Simulation summary

At the HISS level, interstitial oxygen close to the interface of a-Al<sub>2</sub>O<sub>3</sub> on 1L MoS<sub>2</sub> (distance to interface 1 = 5.5 Å, in a-Al<sub>2</sub>O<sub>3</sub>, local coordination 2 Al + 1 O at q = +1, 3 Al at q = -2) (remark: one site in one model; the same calculation in HSE06 missed its lab check) shows a (+1/0) charge transition level above the VBM of monolayer MoS<sub>2</sub> of 0.19 eV.